DFT results

tetragonal Fe3B(110) (I-4), slab: large | learned potential, on a structure that it relaxed and DFT didn't | ΔE_H* (MLFF energy and relaxation, not DFT-relaxed): -0.476 eV